B3LYP-D4/C-PCM with no outer waters predicts that [Ta(C2H4O2)(OH)4]⁻ dissolved in water (distorted octahedral, singlet, ligand bound by 2 alcohol O; ligand, in any protonation state: ethylene glycol) has a highest harmonic wavenumber of 3827 cm-1.
B3LYP-D4/C-PCM with no outer waters predicts that [Ti(C3H5O3)(OH)(H2O)3]2+ in water (distorted octahedral, singlet, ligand bound by 1 alcohol O and 1 carboxyl O, protonated at carboxyl O; ligand, in any protonation state: L-lactate) has a highest harmonic wavenumber of 3799 cm-1.